Simulation summary

formula & space group & functional & magnetic moment [Bohr magnetons per atom] \\
\hline
TeS₂ & R3̄m & HSE06+D3 & 0.00 \\
Mg8Cd3ZnS12 & P1 & r2SCANh & 0.00 \\
MoCo₂B₄ & Immm & r²SCAN & 0.00 \\
half-Heusler TiPdSn & F4̄3m & r2SCAN+rVV10 & 0.00 \\